Simulation summary

* CoTeBr (Pmmn), sheet, 2 layers: DFT-HSE06 total magnetic moment per atom 0.1 μB/atom
* Ba1 Co1 O3(010) (No. 63), 9.6-Å-thick slab: DFT-HSE06 total magnetic moment per atom 0.6 μB/atom
* Ba1 Ir1 O6 Pd1(11-20) (No. 149), 7.8-Å-thick slab: DFT-HSE06 total magnetic moment per atom 0.0 μB/atom
* Cd1 Co1 O1 S1, (100) slab, ≈11-Å-thick layer with the outermost Cd substituted by Ca, indices in the ordered crystal's lattice basis: DFT-PBEsol (remark: doubtful: the cells may differ in a second way, such as a distortion that only some of them made, so their differences needn't come from the stated change) total magnetic moment per atom 0.6 μB/atom
* Cr1 S8 Sb3 (No. 166), atomically thin sheet, 2 monolayers: DFT-HSE06 total magnetic moment per atom 0.1 μB/atom
* Cr1 F6 Na1(001) (No. 225), 8.1-Å-thick slab: r2SCAN-L total magnetic moment per atom 0.1 μB/atom
* Fe1 Pt2 W1 (No. 123): r2SCAN+rVV10 total magnetic moment per atom 0.9 μB/atom
* Mn5 Mo1 V4(110) (No. 123), 6.0-Å-thick slab: DFT-PBEsol (remark: doubtful) total magnetic moment per atom 0.2 μB/atom
* Ir2CoZn, (100) film, about 9 Å thick, with Ni for the outermost Co: optPBE-vdW total magnetic moment per atom 0.1 μB/atom
* Fe2 Ga3(0001) (No. 164), 9.8-Å-thick slab: DFT-PBEsol total magnetic moment per atom 0.7 μB/atom
* In1 Ni3 Pt4 (No. 47): OFR2 total magnetic moment per atom 0.4 μB/atom
* Ca1 Cl6 Cs1 Mn1(100) (No. 5), 3.5-Å-thick slab: HSE12 total magnetic moment per atom 0.4 μB/atom
* orthorhombic GdInO3: DFT-HSE06 total magnetic moment per atom 1.4 μB/atom
* TiMn2Al (Fm-3m), (110) surface, 10.4 Å film: DFT-PBEsol (remark: doubtful) total magnetic moment per atom 0.8 μB/atom
* Ba1 O4 Sr1 V1 (No. 63): DFT-HSE06 total magnetic moment per atom 0.1 μB/atom
* Fe2 Mg1(10-10) (No. 194), 8.3-Å-thick slab: DFT-PBEsol total magnetic moment per atom 1.3 μB/atom